{"formula": "Cs2InBiI6", "sg": "R3", "xc": "PBEsol", "remark": "doubtful: the cell's symmetry or starting geometry may have kept it from a lower structure", "electron effective mass m* [m_e]": 0.12}
{"formula": "Sc₃Al₂Ga₂N₇", "sg": "R3m", "xc": "HLE16", "electron effective mass m* [m_e]": 0.59}
{"formula": "BAl₂N₂As", "sg": "P3m1", "xc": "r2SCAN", "electron effective mass m* [m_e]": 0.28}
{"formula": "hydrogen chloride", "sg": "Pnma", "case": "pressurized to 3 GPa", "xc": "HSEsol", "remark": "doubtful: the result may have an error that comes from the set-up or the analysis", "electron effective mass m* [m_e]": 0.50}
{"formula": "C₁₄H₁₂Cl₆Si₂", "sg": "P1̄", "case": "pressurized to 1.5 GPa", "xc": "rVV10", "electron effective mass m* [m_e]": 1.63}
{"formula": "B₆AlPSb₆", "sg": "Imm2", "xc": "HSE06", "electron effective mass m* [m_e]": 0.32}
{"formula": "Li2PbF6", "sg": "R3", "xc": "LDA", "electron effective mass m* [m_e]": 1.01}
{"formula": "calcium thioaluminate", "sg": "I422", "case": "+1.6% uniaxial strain parallel to [100]", "xc": "LDA", "electron effective mass m* [m_e]": 0.49}
{"formula": "tricalcium tungstate", "sg": "P2₁/c", "case": "ε_biax = +1.5% in the (100) plane, all other strains zero", "xc": "PBEsol", "electron effective mass m* [m_e]": 1.09}
{"formula": "CaGeCl₄", "sg": "C2/m", "case": "keeping the CaSnCl₄ lattice", "xc": "rSCAN", "remark": "doubtful", "electron effective mass m* [m_e]": 0.84}
{"formula": "perovskite potassium tantalum oxide", "xc": "HSE06", "electron effective mass m* [m_e]": 0.40, "experimental value": "electron mass 0.69 m_e (perovskite)"}
{"formula": "C10H8Br2F2N2Pd", "sg": "P-1", "case": "at 1 GPa", "xc": "rVV10", "remark": "doubtful", "electron effective mass m* [m_e]": 1.69}
{"formula": "LaAlB2O6", "sg": "R-3", "xc": "HSE06", "remark": "doubtful", "electron effective mass m* [m_e]": 2.27}
{"formula": "BaSrLaTaO₆", "sg": "Cm", "case": "uniaxial [001] strain of +3%, laterally clamped", "xc": "r2SCAN", "electron effective mass m* [m_e]": 0.92}
{"formula": "CaMg₅Se₆", "sg": "C2/m", "case": "ε_biax = +1.6% in the (100) plane, all other strains zero", "xc": "WC", "electron effective mass m* [m_e]": 0.34}
{"formula": "C₁₄H₁₄N₄O₄", "sg": "P1̄", "xc": "rVV10", "remark": "doubtful", "electron effective mass m* [m_e]": 3.75}